First-principles data

| compound | symmetry | system | theory | remark | result |
|---|---|---|---|---|---|
| Hf3SSe5 | Cm, #8 | nanosheet, thickness 1 layer | PET-OMAD-S+D3(BJ) (machine-learned potential) | - | formation energy -1.21 eV/atom |
| Pt2Ge3 | Pnma, #62 | (100) slab, 8.2 Å thick film | DFT (r2SCAN) | doubtful: it includes the strain energy of another functional's geometry | surface energy 1.81 J/m2 |
| ordered AlAs0.5Sb0.5 | R3m, #160 | (11-20) slab, 8.5 Å thick film | HSE06@PBE | - | ionization energy 5.37 eV |
| Fe3Sn | - | (0001) film, about 8 Å thick, with Ge for the outermost Sn | PW91 | - | net magnetic moment 1.69 μB/atom |
| α-Ta2C | - | (10-10) slab, 13.4 Å thick film | DFT (PBEsol) | - | work function 3.71 eV |
| LiAgS | Cmcm, #63 | (100) slab, 9.0 Å thick film | PBE0@PBE | - | theoretical smallest direct gap 3.711 eV |
| AgCuAl2 | P4mm | (110) surface, 7.9 Å film | DFT (LDA) | - | density of states within about 0.2 eV of the Fermi level 0.386 states/eV per atom |
| ordered Sn0.125Si0.375Ge0.5 | P-43m, #215 | - | GFN1-xTB (tight binding) | - | shear modulus (Hill average) 31.95 GPa; Young's modulus (Hill average) 83.90 GPa; energy of mixing from SiGe and SnGe in the F-43m structure -25.55 meV/atom |